First-principles data

Within r2SCAN+rVV10, ZnFr3Br5 (space group I4/mcm, No. 140) is found to have a V/N of 39 Å3/atom.
Within DFT-r2SCAN, RuFeTiSi (space group F-43m, No. 216) is found to have a V/N of 12 Å3/atom.
SnCaK2Se4 (space group I-42m, No. 121) was studied in r2SCAN+rVV10, where its V/N equals 29 Å3/atom.
Within DFT-r2SCAN, Fe2HoGe2 (space group I4/mmm, No. 139) is found to have a V/N of 16 Å3/atom.